La$_{4}$GeS$_{3}$ in I4/mmm by DFT-HSE06 => theoretical E$_{g}$ 0.00 eV